Computed values

We ran PBEsol on a (11-20) slab of AlCu (space group R-3m) (thickness t = 6.9 Å) and found that its density of states within about 0.2 eV of the Fermi level is 0.351 states/eV per atom.

We ran PBEsol on a (010) slab of TaNbAsP (space group Imm2) (thickness t = 8.5 Å) and found that its density of states within about 0.2 eV of the Fermi level is 0.714 states/eV per atom.

When NbGa3 (space group I4/mmm) is calculated with PBE, the density of states within about 0.2 eV of the Fermi level is 0.154 states/eV per atom.

We ran PBEsol on a (110) slab of Ta2V (space group I4/mmm) (thickness t = 9.0 Å) and found that its density of states within about 0.2 eV of the Fermi level is 1.416 states/eV per atom.

When HfTiSi2 (space group P21/m) is calculated with r²SCAN, the density of states within about 0.2 eV of the Fermi level is 0.252 states/eV per atom.

We ran PBEsol on the (001) surface of NbPt2 (space group Immm) (12.7 Å film) and found that its density of states within about 0.2 eV of the Fermi level is 0.883 states/eV per atom.

When the (001) surface of In (space group Im-3m) (5.6 Å film) is calculated with PBE (remark: doubtful: the k-mesh, or the interpolation on it, may be too coarse), the density of states within about 0.2 eV of the Fermi level is 0.575 states/eV per atom.

We ran PBEsol on Th2Cu (space group I4/mcm) and found that its density of states within about 0.2 eV of the Fermi level is 1.113 states/eV per atom.

We ran LDA on SnCuO2 (space group P4mm) and found that its density of states within about 0.2 eV of the Fermi level is 0.446 states/eV per atom and its mean Fermi velocity is 3.226 10⁵ m/s.

We ran PBE on a (100) slab of FeCl2 (space group P42/mnm) (thickness t = 11.9 Å) (remark: not the ground state; doubtful) and found that its density of states within about 0.2 eV of the Fermi level is 0.853 states/eV per atom.

We ran PBEsol on a (100) slab of LaPd2Sb2 (space group P4/nmm) (thickness t = 4.6 Å) (remark: doubtful: the k-mesh, or the interpolation on it, may be too coarse) and found that its density of states within about 0.2 eV of the Fermi level is 0.508 states/eV per atom.

When a (001) slab of Nb3Au2 (~8 Å thick, outermost Au replaced by Hg) is calculated with PBE (remark: doubtful), the density of states within about 0.2 eV of the Fermi level is 1.006 states/eV per atom.

When a (010) slab of NbMn (approximately 11 Å thick, {110} in cubic notation, with vanadium replacing the outermost manganese) is calculated with PBE, the density of states within about 0.2 eV of the Fermi level is 1.113 states/eV per atom, the spin polarisation near the Fermi level is 19.23 % and the largest spin moment on one atom is 1.810 μB.

When a (10-10) slab of alpha-NiS (thickness t = 11.9 Å) is calculated with WC, the density of states within about 0.2 eV of the Fermi level is 0.724 states/eV per atom.

When a (11-20) slab of CoFe (space group R-3m) (thickness t = 7.6 Å) is calculated with PBE, the density of states within about 0.2 eV of the Fermi level is 1.228 states/eV per atom, the spin polarisation near the Fermi level is -64.31 % and the largest spin moment on one atom is 2.925 μB.

When the (111) surface of δ-TiH2 (space group Fm-3m) (12.8 Å film) is calculated with PBE, the density of states within about 0.2 eV of the Fermi level is 0.717 states/eV per atom.

We ran PBE on CoNiSi4 (space group P4/mmm) and found that its density of states within about 0.2 eV of the Fermi level is 0.202 states/eV per atom.

We ran optB88-vdW on B20 RhSn (remark: doubtful) and found that its density of states within about 0.2 eV of the Fermi level is 0.229 states/eV per atom.

When a (110) slab of Ti2AuCu (space group P4mm) (thickness t = 6.8 Å) is calculated with PBE, the density of states within about 0.2 eV of the Fermi level is 1.028 states/eV per atom.

We ran LDA on GeSi3 (space group C2) and found that its density of states within about 0.2 eV of the Fermi level is 0.113 states/eV per atom.

When TiTaC2 (space group R-3m) is calculated with r²SCAN, the density of states within about 0.2 eV of the Fermi level is 0.266 states/eV per atom.

When the (11-20) surface of PtTe (space group R-3m) (7.9 Å film) is calculated with PBEsol, the density of states within about 0.2 eV of the Fermi level is 0.488 states/eV per atom.

When a (010) slab of CoNiB2 (space group Amm2) (thickness t = 4.4 Å) is calculated with LDA, the density of states within about 0.2 eV of the Fermi level is 0.664 states/eV per atom.

We ran PBE+D3(BJ) on a nanosheet of TiVSnS6 (space group Cm) (number of layers: 2) and found that its density of states within about 0.2 eV of the Fermi level is 0.382 states/eV per atom, its spin polarisation near the Fermi level is 50.64 % and its largest spin moment on one atom is 0.743 μB.